First-principles data

In6PAs5 (space group P3m1), Sb substituting for As (site 2 of 5), 1 in 20 by r²SCAN => theoretical energy of the lowest unoccupied state relative to the highest occupied state 0.113 eV
In4AlP4As (space group Cm), neutral As interstitial, 30-atom cell by LDA => theoretical energy of the lowest unoccupied state relative to the highest occupied state 0.000 eV
Ge₃N₄ (trigermanium tetranitride) (space group No. 220), neutral germanium vacancy, 28-atom supercell by PBE0@PBE => theoretical energy of the lowest unoccupied state relative to the highest occupied state 1.887 eV, total spin magnetic moment of the cell 4 μ_B, maximum local spin moment 0.259 μ_B
In₂Ga₃AlSb₆ (space group No. 156), germanium replacing antimony (site 6 of 6), 1-in-18 replacement by PBEsol => theoretical energy of the lowest unoccupied state relative to the highest occupied state 0.000 eV
Ga₅P₂As₂Sb (space group No. 8), zinc replacing gallium (next to 3 P and 1 Sb), 1-in-15 replacement by PBE => theoretical energy of the lowest unoccupied state relative to the highest occupied state 0.000 eV
MgCdS₂ (space group No. 123), iodine replacing sulfur (next to 2 Cd and 4 Mg), 1-in-16 replacement by WC => theoretical energy of the lowest unoccupied state relative to the highest occupied state 0.000 eV
Ag2O3 (space group Fdd2), neutral Ag vacancy, 30-atom cell by PBE => theoretical energy of the lowest unoccupied state relative to the highest occupied state 0.000 eV
In₂GaAsSb₂ (space group No. 156), tellurium replacing antimony (next to 1 Ga and 3 In), 1-in-12 replacement by PBEsol => theoretical energy of the lowest unoccupied state relative to the highest occupied state 0.000 eV
Ge₅C₃ (space group No. 215), nitrogen replacing carbon, 16.7% N doping by PBEsol => theoretical energy of the lowest unoccupied state relative to the highest occupied state 0.000 eV
Ag2Se (space group P212121), Bi substituting for Se, 1 in 8 by vdW-DF-cx => theoretical energy of the lowest unoccupied state relative to the highest occupied state 0.000 eV
Ge₃Si (space group No. 8), gallium replacing germanium (site 6 of 9), 11.1% Ga doping by GFN1-xTB (tight binding) => theoretical energy of the lowest unoccupied state relative to the highest occupied state 0.000 eV
Mo₂S₃Te (space group No. 156), neutral oxygen interstitial, 24-atom supercell by LDA => theoretical energy of the lowest unoccupied state relative to the highest occupied state 0.091 eV
MoSeTe (space group No. 164), bromine replacing tellurium, 1 in every 8, with +1.2% equibiaxial strain parallel to (0001) in the ordered crystal's frame by HSE06 => theoretical energy of the lowest unoccupied state relative to the highest occupied state 0.000 eV, maximum local spin moment 0.333 μ_B
Ga4Al2As5Sb (space group P3m1), neutral As-on-Ga antisite (site 4 of 4), 36-atom cell by LDA => theoretical energy of the lowest unoccupied state relative to the highest occupied state 0.000 eV
Al₄TeSe₂S (space group No. 156), germanium replacing aluminum (site 4 of 4), 1 in every 16, with +0.75% equibiaxial strain parallel to (0001) in the ordered crystal's frame by PBEsol+D3(BJ) (remark: doubtful: the moment doesn't fit the electron count, so bands are partly filled on this k-mesh) => theoretical energy of the lowest unoccupied state relative to the highest occupied state 0.000 eV
Hg₄SeS₃ (space group No. 215), neutral mercury vacancy, 32-atom supercell by PBEsol => theoretical energy of the lowest unoccupied state relative to the highest occupied state 0.000 eV
Ge₂Si (space group No. 31), neutral germanium vacancy (next to 4 Si), 24-atom supercell by GFN1-xTB (tight binding) => theoretical energy of the lowest unoccupied state relative to the highest occupied state 0.000 eV
Ga₃Al₂As₄Sb (space group No. 8), lead replacing gallium (site 1 of 3), 1-in-9 replacement by HSE06 (remark: doubtful: the step to a band edge, which was taken from another method's bands, may not hold here) => theoretical energy of the lowest unoccupied state relative to the highest occupied state 0.000 eV
In₅Ga₂N₇ (space group No. 160) by PW91 => theoretical energy of the lowest unoccupied state relative to the highest occupied state 0.000 eV
CdZn₂O₃ (space group No. 146), phosphorus replacing oxygen (site 2 of 4), 1-in-12 replacement by r²SCAN => theoretical energy of the lowest unoccupied state relative to the highest occupied state 0.000 eV
CuInS₂ (copper indium disulfide) (space group No. 194), nickel replacing copper, 1-in-8 replacement by HSE06 => theoretical energy of the lowest unoccupied state relative to the highest occupied state 0.000 eV, total spin magnetic moment of the cell 1 μ_B, maximum local spin moment 0.943 μ_B
WMoSe₂Te₂ (space group No. 187), neutral selenium vacancy, 24-atom supercell by LDA => theoretical energy of the lowest unoccupied state relative to the highest occupied state 0.000 eV
InGa3Al2Sb6 (space group P3m1), Zn substituting for Ga (site 3 of 3), 1 in 9 by PBEsol => theoretical energy of the lowest unoccupied state relative to the highest occupied state 0.000 eV
Zn2InAl3O8 (space group Cm), Au substituting for Zn (site 2 of 2), 1 in 4 by HSE06 => theoretical energy of the lowest unoccupied state relative to the highest occupied state 1.509 eV, total spin magnetic moment of the cell 1 μ_B, maximum local spin moment 0.309 μ_B